Calculated properties

Formula	Symmetry	System	Method	Remark	EA [eV]
Hg2Zn2S3Se (0 1 0) surface	Cm	4.0 Å film	HSE06	-	3.5
AgAuAl2O4 (11-20) surface	P-6m2	7.2 Å film	PBEsol	-	3.9
NaF3 (11-20) surface	R-3m	7.4 Å film	r2SCAN	-	6.0
Cd2ZnTe3 (0 1 0) surface	Cc	6.7 Å film	r2SCAN	-	3.5
SrAuP	P63/mmc	(11-20) surface, 4.3 Å film	sX-LDA	-	2.8
CsZnAs (11-20) surface	P-6m2	8.4 Å film	PBEsol	-	2.2
Ca3N2 (1 0 0) surface	C2/m	4.9 Å film	PBEsol	-	2.4
AgAlSe2 (11-20) surface	R-3m	3.7 Å film	HSE06	-	3.4
SrSn2Te3 (11-20) surface	P-3m1	6.8 Å film	HSE06	-	3.7
ScBiTe3	-	neutral Sc-on-Bi antisite in a sheet, 35-atom cell	r2SCAN+D3(BJ)-ATM	doubtful	4.6
SnPtSSe3	Cm	atomically thin sheet, 1 layer	TASK	doubtful	4.5
WMoSe2Te2	C2/m	atomically thin sheet, 1 layer	HSE06+D3	doubtful	3.9